formula & symmetry & functional & heat of formation [eV atom⁻¹] \\
\hline
tetragonal Zr5N4 & I4/m & r²SCAN & -1.8 \\
trigonal Pb2GeTeSe2 & P3m1 & r2SCAN+rVV10 & -0.4 \\
trigonal Ga3SiCN3 & P3m1 & r²SCAN & -0.6 \\
LaNi2As2 & P4/nmm & r²SCAN & -0.9 \\